BEEF-vdW predicts that a RhCu4Zn5(110) slab (P4/mmm) (8.3 Å slab) has a vacuum work function of 4.82 eV.

r2SCAN gives RuRh2Pt6 (C2/m) an a-axis lattice constant of 8.707 Å, a length of lattice vector b of 3.893 Å and a lattice parameter c of 8.247 Å.

PBEsol gives I substituting for Te in BaAg3Te3 (R-3) (1 in 12) a substitution energy of -1.06 eV.

HSE06 gives a neutral Pt interstitial (Pt_i) in Hf2PtAl2 (P4/mbm) (40 atoms/cell) a N(E) within ~0.4 eV of EF of 0.210 states/eV per atom.